AlInP2 (No. 115); PBE+D3(BJ) (remark: doubtful: it includes the strain energy of another functional's geometry); energy relative to the composition-weighted average of InP and AlP in their F-43m forms 13.18 meV per atom